[rev-vdW-DF2] Mo(111) slab with a (CH3)3CN adsorbate layer, 1.55 nm² of surface per periodic cell: φ (coverage 0.6 nm⁻²) = 3.86 eV, layer-averaged Bader charge of the adsorbates at a surface density of 0.6 nm⁻² = -0.86 e, φ (coverage 1.3 nm⁻²) = 3.55 eV, layer-averaged Bader charge of the adsorbates at a surface density of 1.3 nm⁻² = -0.88 e, φ (coverage 1.9 nm⁻²) = 3.31 eV, layer-averaged Bader charge of the adsorbates at a surface density of 1.9 nm⁻² = -0.89 e
[rev-vdW-DF2] adlayer of tmeda on Ni(111), 1.32 nm² cell, tmeda: tetramethylethylenediamine: φ (coverage 3.0 nm⁻²) = 2.78 eV, layer-averaged Bader charge of the adsorbates at a surface density of 3.0 nm⁻² = 0.01 e